{"formula": "PtTl", "sg": "P6/mmm", "xc": "r2SCAN+rVV10", "compression modulus [GPa]": 123}
{"formula": "TaPd6Cu5", "sg": "Pmmm", "xc": "r2SCAN", "net magnetization [μB per atom]": 0.00}